SrMg$_4$Ti (space group P$\bar{6}$m2) by LDA -> energy of formation 0.20 eV per atom
ordered Na$_{0.75}$Li$_{0.25}$S (space group P$\bar{3}$m1) by SevenNet-l3i5+D3(BJ) (machine-learned potential) -> energy of formation -0.96 eV per atom
TlAl (space group Cmmm) by PBE (remark: doubtful: it includes the strain energy of another functional's geometry) -> energy of formation 0.31 eV per atom
AlB7P8 (space group Imm2) by LDA (remark: doubtful: it includes the strain energy of another functional's geometry) -> energy of formation 0.17 eV per atom
ordered Ge$_{0.5}$Si$_{0.5}$C (space group P$\bar{3}$m1) by LDA (remark: doubtful: it includes the strain energy of another functional's geometry) -> energy of formation 0.56 eV per atom
Ga3Al2As3Sb2 (space group R3m) by PET-OMat-S (machine-learned potential) -> energy of formation -0.25 eV per atom
BiNbO4 (space group I-4m2) by SevenNet-l3i5 (machine-learned potential) -> energy of formation -1.96 eV per atom
Ca$_2$Y$_2$CP$_2$ (space group P$\bar{6}$m2) by r2SCAN (remark: doubtful: it includes the strain energy of another functional's geometry) -> energy of formation -0.80 eV per atom
CdZnNI (space group R3m) by LDA (remark: doubtful: it includes the strain energy of another functional's geometry) -> energy of formation 0.04 eV per atom
InGaPBi (space group Cm) by r2SCAN (remark: doubtful: it includes the strain energy of another functional's geometry) -> energy of formation -0.17 eV per atom
CrNbVN3 (space group P-62m) by LAK (remark: doubtful: it includes the strain energy of another functional's geometry) -> energy of formation -0.91 eV per atom
Pt$_7$FeNi$_8$ (space group Fmmm) by MACE-MPA-0 (machine-learned potential) -> energy of formation -0.11 eV per atom
TaPtSi$_2$ (space group P4/mmm) by PBE -> energy of formation -0.40 eV per atom
ordered Hf$_{0.125}$Ti$_{0.875}$Si (space group Pmmm) by PBEsol -> energy of formation -0.59 eV per atom
cubic perovskite lead titanate, started as Pmmm by SevenNet-0 (machine-learned potential) -> energy of formation -2.32 eV per atom [lab value: PbTiO3 (tetragonal, P4mm): formation enthalpy -1145.2 kJ/mol (298 K)]
CuInSi (space group I4mm) by PET-OMat-S (machine-learned potential) (remark: doubtful: it includes the strain energy of another functional's geometry) -> energy of formation 0.26 eV per atom
CrGaF$_5$ (space group Immm) by RPBE (remark: doubtful: it includes the strain energy of another functional's geometry) -> energy of formation -2.32 eV per atom
TiNbMo$_2$ (space group Imm2) by RPBE -> energy of formation -0.12 eV per atom
thallium bismuth telluride (space group R$\bar{3}$m) by PET-OMat-S (machine-learned potential) -> energy of formation -0.31 eV per atom
ZnSiSe$_3$, 2D slab by r2SCAN -> energy of formation -0.33 eV per atom
MgHfO3 (space group C2/m) by PBEsol -> energy of formation -3.24 eV per atom
MnPdNi6 (space group P4/mmm) by PBEsol -> energy of formation -0.01 eV per atom
TiNbC$_2$ (space group P4/mmm) by PBE -> energy of formation -0.79 eV per atom
In5C3N (space group P63mc) by PBE (remark: doubtful: it includes the strain energy of another functional's geometry) -> energy of formation 0.84 eV per atom
tantalum carbide (space group P6$_3$/mmc), started as NiAs type by PBEsol -> energy of formation -0.31 eV per atom [lab value: TaC (Fm-3m): formation enthalpy -34.1 kcal/mol (298.15 K)]
MgSnAs$_2$ (space group P3m1) by PBEsol -> energy of formation -0.21 eV per atom
YNbFe$_4$ (space group F$\bar{4}$3m) by PET-OMat-S (machine-learned potential) -> energy of formation -0.03 eV per atom
Pb$_4$C$_3$Ge (space group P3m1) by optB88-vdW -> energy of formation 1.23 eV per atom
TiSi$_2$O$_6$ (space group C222) by r2SCAN -> energy of formation -3.06 eV per atom
6H-zinc sulfide, started as P63mc (form 2) by SevenNet-l3i5+D3(BJ) (machine-learned potential) -> energy of formation -0.88 eV per atom [lab value: ZnS (sphalerite, F-43m): formation enthalpy -1.058 eV/atom (298.15 K)]
BaSb$_2$ (space group P2$_1$/m) by SCAN (remark: doubtful: it includes the strain energy of another functional's geometry) -> energy of formation -0.80 eV per atom
Hf$_2$Nb$_2$C$_3$N (space group R3m) by PBEsol -> energy of formation -1.11 eV per atom